DFT results

Ag(110)/tetragonal GeO2(110) interface, lattice match 2 by r2SCAN+rVV10 => shortest distance across 2.23 Å, interface dipole -1.51 eV
InAlO2 [R-3m] by DFT-r2SCAN => calculated band gap 0.00 eV
WTeS on WTe2 by HSE06 with r2SCAN's spin-orbit shift => calculated lower sheet's gap 1.14 eV, calculated upper sheet's gap 1.65 eV
Ga0.8125In0.1875As–AlP0.75As0.25 heterointerface, pseudomorphic on GaAs(001) by HSE06+SOC => electron barrier from the first layer into the second -0.0560 eV, hole barrier from the first layer into the second 0.891 eV, calculated first layer's gap 1.03 eV, calculated second layer's gap 1.87 eV
CaCl2(100)/B4C(010) interface by r2SCAN+rVV10 => shortest distance across 1.81 Å, interface dipole 1.23 eV
IrO2(110)/NaBr(100) interface by r2SCAN+rVV10 (remark: this method failed a lab check: work of separation) => work of separation 0.888 J/m²
NaF(100)/AuBr(001) interface by r2SCAN+rVV10 => work of separation 0.175 J/m², shortest distance across 3.09 Å, interface dipole -0.138 eV
Yb3Si5 on BeTe(001) by r2SCAN with HSE06 band edges (remark: this method failed a lab check: a barrier's change between two contacts on one III–V crystal; this method failed a lab check: a barrier's change between two nitrides or other such compounds on Si or Ge) => electron barrier 1.43 eV, hole barrier 0.979 eV
Fm-3m Al(111) on F-43m CuI(111)A, fit 3 by r2SCAN+rVV10 (remark: this method failed a lab check: work of separation) => work of separation 0.924 J/m²
Si(100) grown on OsP2(101) by r2SCAN+rVV10 with HSE06 band edges => valence offset (film less substrate) 0.346 eV, conduction offset (film less substrate) 0.0844 eV
film of a-Al0.8Sc0.2O1.5 on 4H-SiC by r2SCAN with hybrid band edges (remark: a learned potential made the glass; this method failed a lab check: barrier for electrons) => electron barrier 1.22 eV
NaCl(100)/TiO2(112) [I4_1/amd] interface by r2SCAN+rVV10 => work of separation 0.531 J/m², shortest distance across 2.29 Å, interface dipole -0.892 eV
TiAl(110)/ZnSb2O6(101) interface, lattice match 2 by r2SCAN+rVV10 (remark: this method failed a lab check: work of separation) => work of separation 3.34 J/m²
R-3m Bi(0001) on P-3m1 Mg3Sb2(0001) by r2SCAN+rVV10 => shortest distance across 3.00 Å, interface dipole 0.466 eV
GeF2(100) grown on trigonal SiO2(10-10) by r2SCAN+rVV10 with HSE06 band edges => valence offset (film less substrate) 2.43 eV, conduction offset (film less substrate) -0.295 eV
BeTe(110) grown on Ga2Se3(010) by r2SCAN+rVV10 with HSE06 band edges => valence offset (film less substrate) 1.03 eV, conduction offset (film less substrate) 1.36 eV
NaF(100)/cubic HfO2(111) interface by r2SCAN+rVV10 => work of separation 0.642 J/m², shortest distance across 2.11 Å, interface dipole -2.00 eV
Rh3Al–a-Al2O3 interface by r2SCAN with HSE06 band edges (remark: a learned potential made the glass; doubtful) => hole barrier 3.83 eV
TiSi2(010) [Cmcm] on InAs(110) by r2SCAN+rVV10 with HSE06 band edges (remark: this method failed a lab check: a barrier's change between two metals on one substrate) => electron barrier -0.353 eV, hole barrier 0.644 eV
SrHg(100)/LiF(100) interface by r2SCAN+rVV10 => shortest distance across 2.99 Å, interface dipole 0.518 eV
Lu2SiO5(10-1) grown on InP(110) by r2SCAN+rVV10 with HSE06 band edges => valence offset (film less substrate) -2.42 eV, conduction offset (film less substrate) 2.72 eV
InP(110) grown on BaPdS2(110) by r2SCAN+rVV10 with HSE06 band edges => valence offset (film less substrate) 0.178 eV, conduction offset (film less substrate) 0.358 eV
LaOF(100) grown on Lu2O3(110) by r2SCAN+rVV10 with HSE06 band edges => valence offset (film less substrate) -0.0279 eV, conduction offset (film less substrate) 0.650 eV
interface between Cu and CdS(10-10) by DFT-r2SCAN => interface energy 1.00 J/m²